First-principles data

Task: estimate the r2SCAN on HSE06 geometries result for Hf on Y's site next to Hf on Y's site in cubic Y2O3 in Ia-3 (charge -1, spin 1/2, on the Y site with 6 O at a mean 2.28 Å and the Y site with 6 O at a mean 2.28 Å, about C1 symmetry, nucleus: Y with 6 O at 2.28 to 2.36 Å, 3.84 Å from the atom with the most spin) (remark: hardly checked against measurements for such a metal; the orbital term is left out, and may be large; the isotropic part lacks core polarization).
Answer: A<sub>iso</sub>(⁸⁹Y) -25.6 MHz and ⁸⁹Y dipolar hyperfine coupling constant T (A∥ = A<sub>iso</sub> + 2T) -1.60 MHz